First-principles data

cubic ZnCoAl<sub>4</sub>O<sub>8</sub> (F-43m, No. 216) by r²SCAN+U → rms atomic displacement of zinc per Cartesian direction at 298 K 0.064 angstrom, rms atomic displacement of cobalt per Cartesian direction at 298 K 0.062 angstrom, rms atomic displacement of aluminum per Cartesian direction at 298 K 0.058 angstrom, rms atomic displacement of oxygen per Cartesian direction at 298 K 0.062 angstrom
cubic Cu<sub>2</sub>O(SeO<sub>3</sub>) by DFT-r2SCAN → rms atomic displacement of copper per Cartesian direction at 298 K 0.093 angstrom, rms atomic displacement of selenium per Cartesian direction at 298 K 0.091 angstrom, rms atomic displacement of oxygen per Cartesian direction at 298 K 0.119 angstrom
hexagonal Gd<sub>3</sub>CuGeS<sub>7</sub> (P6<sub>3</sub>, No. 173) by DFT-r2SCAN → rms atomic displacement of gadolinium per Cartesian direction at 298 K 0.088 angstrom, rms atomic displacement of copper per Cartesian direction at 298 K 0.108 angstrom, rms atomic displacement of germanium per Cartesian direction at 298 K 0.081 angstrom, rms atomic displacement of sulfur per Cartesian direction at 298 K 0.089 angstrom
α-BeH2 (Ibam) by DFT-r2SCAN → rms atomic displacement of beryllium per Cartesian direction at 298 K 0.109 angstrom, rms atomic displacement of hydrogen per Cartesian direction at 298 K 0.170 angstrom
GaTaO4 (Pna21) by DFT-r2SCAN → rms atomic displacement of gallium per Cartesian direction at 298 K 0.067 angstrom, rms atomic displacement of tantalum per Cartesian direction at 298 K 0.058 angstrom, rms atomic displacement of oxygen per Cartesian direction at 298 K 0.071 angstrom
Pd2Al (Pnma) by DFT-r2SCAN → rms atomic displacement of palladium per Cartesian direction at 298 K 0.078 angstrom, rms atomic displacement of aluminum per Cartesian direction at 298 K 0.088 angstrom
layered perovskite Rb<sub>2</sub>NiF<sub>4</sub> by r²SCAN+U → rms atomic displacement of rubidium per Cartesian direction at 298 K 0.114 angstrom, rms atomic displacement of nickel per Cartesian direction at 298 K 0.085 angstrom, rms atomic displacement of fluorine per Cartesian direction at 298 K 0.114 angstrom
hexagonal Cs<sub>3</sub>Mo<sub>2</sub>O<sub>6</sub>F<sub>3</sub> (P6<sub>3</sub>/mmc, No. 194) by DFT-r2SCAN → rms atomic displacement of cesium per Cartesian direction at 298 K 0.147 angstrom, rms atomic displacement of molybdenum per Cartesian direction at 298 K 0.116 angstrom, rms atomic displacement of oxygen per Cartesian direction at 298 K 0.149 angstrom, rms atomic displacement of fluorine per Cartesian direction at 298 K 0.135 angstrom
triclinic MgMn<sub>2</sub>GaO<sub>6</sub> (P1, No. 1) by r²SCAN+U → rms atomic displacement of magnesium per Cartesian direction at 298 K 0.071 angstrom, rms atomic displacement of manganese per Cartesian direction at 298 K 0.057 angstrom, rms atomic displacement of gallium per Cartesian direction at 298 K 0.062 angstrom, rms atomic displacement of oxygen per Cartesian direction at 298 K 0.070 angstrom
monoclinic GeSi<sub>2</sub>As<sub>3</sub> (C2/m, No. 12) by r²SCAN+rVV10 → rms atomic displacement of germanium per Cartesian direction at 298 K 0.107 angstrom, rms atomic displacement of silicon per Cartesian direction at 298 K 0.101 angstrom, rms atomic displacement of arsenic per Cartesian direction at 298 K 0.105 angstrom
triclinic Y<sub>6</sub>CrSi<sub>2</sub>S<sub>14</sub> (P1, No. 1) by DFT-r2SCAN → rms atomic displacement of yttrium per Cartesian direction at 298 K 0.089 angstrom, rms atomic displacement of chromium per Cartesian direction at 298 K 0.096 angstrom, rms atomic displacement of silicon per Cartesian direction at 298 K 0.080 angstrom, rms atomic displacement of sulfur per Cartesian direction at 298 K 0.088 angstrom
rhombohedral ordered CaSe<sub>0.5</sub>S<sub>0.5</sub> (R-3m, No. 166) by DFT-r2SCAN → rms atomic displacement of calcium per Cartesian direction at 298 K 0.092 angstrom, rms atomic displacement of selenium per Cartesian direction at 298 K 0.087 angstrom, rms atomic displacement of sulfur per Cartesian direction at 298 K 0.089 angstrom
CsCl-type CoGa by DFT-r2SCAN → rms atomic displacement of cobalt per Cartesian direction at 298 K 0.071 angstrom, rms atomic displacement of gallium per Cartesian direction at 298 K 0.067 angstrom
tetragonal AgAlSiTe<sub>4</sub> (I-4, No. 82) by r²SCAN+rVV10 → rms atomic displacement of silver per Cartesian direction at 298 K 0.149 angstrom, rms atomic displacement of aluminum per Cartesian direction at 298 K 0.119 angstrom, rms atomic displacement of silicon per Cartesian direction at 298 K 0.106 angstrom, rms atomic displacement of tellurium per Cartesian direction at 298 K 0.115 angstrom
TmAgTe2 (P-3m1) by r²SCAN+rVV10 → rms atomic displacement of silver per Cartesian direction at 298 K 0.165 angstrom, rms atomic displacement of thulium per Cartesian direction at 298 K 0.097 angstrom, rms atomic displacement of tellurium per Cartesian direction at 298 K 0.097 angstrom
Au2PrSi2 (I4/mmm) by DFT-r2SCAN → rms atomic displacement of praseodymium per Cartesian direction at 298 K 0.079 angstrom, rms atomic displacement of gold per Cartesian direction at 298 K 0.098 angstrom, rms atomic displacement of silicon per Cartesian direction at 298 K 0.083 angstrom